DFT results

## diamond cubic Si [Fd-3m], interstitial Hf, charge 0, spin 1, about C3v symmetry, nucleus: Si with 4 Si at 2.31 to 2.46 Å and 1 Hf at 2.52 Å, 2.52 Å from the atom with the most spin, mean of 3 alike
DD-PBE0 on HSE06 geometries results
remark: the ground state is unsure; sensitive to the k-mesh; the isotropic part lacks core polarization
²⁹Si isotropic hf coupling (Axx + Ayy + Azz)/3: -15.0 MHz
²⁹Si anisotropic HFCC A_aniso (A∥ = A_iso + 2A_aniso): -0.79 MHz

## 3C-SiC [F-43m], fluorine-on-carbon substitution (F_C), 3C polytype, charge +2, spin 1/2, about C3v symmetry, nucleus: Si with 1 F at 1.82 Å and 3 C at 1.83 Å, 3.54 Å from the atom with the most spin
hybrid DFT (HSE06) results
remark: probably depends on the cell's size; the isotropic part lacks core polarization
²⁹Si isotropic hf coupling (Axx + Ayy + Azz)/3: -7.13 MHz
²⁹Si anisotropic HFCC A_aniso (A∥ = A_iso + 2A_aniso): -5.42 MHz

## beta-Si3N4, tantalum interstitial defect (Ta_i), charge 0, spin 1/2, about S6 symmetry, nucleus: Si with 4 N at 1.73 to 1.74 Å, 5.36 Å from the atom with the most spin, mean of 6 alike
r²SCAN on HSE06 geometries results
remark: the isotropic part lacks core polarization
²⁹Si isotropic hf coupling (Axx + Ayy + Azz)/3: -0.50 MHz
²⁹Si anisotropic HFCC A_aniso (A∥ = A_iso + 2A_aniso): -0.09 MHz